Simulation summary

Lanthanum substituting for scandium (14-fold site) in Sc3Se (space group Pnma, No. 62) (on 1 of 24 sublattice sites) was studied in rMS-RPBEl (remark: doubtful: it includes the strain energy of another functional's geometry), where its energy of substitution equals 0.35 eV.
Within PBEsol, NdB3O6 (space group C2/c) is found to have a formation energy of -2.78 eV atom⁻¹.
Within PET-OMat-S+D3(BJ) (machine-learned potential), Bi2In2Ga2Se9 (space group C2/m, No. 12) is found to have a G_VRH of 18.59 GPa, an E_VRH of 47.93 GPa, a highest Γ-point phonon frequency of the simulation cell of 215.3 cm-1 and a ν_H of 0.290.
Within r²SCAN, a RuRh2NiAl4(1 1 0) slab (space group P4mm, No. 99) (film thickness 6.3 Å) is found to have an average nearest-neighbor distance of 2.504 Å, a slab thickness between the outermost nuclei of 4.288 Å and a separation of the closest pair of atoms of 2.385 Å.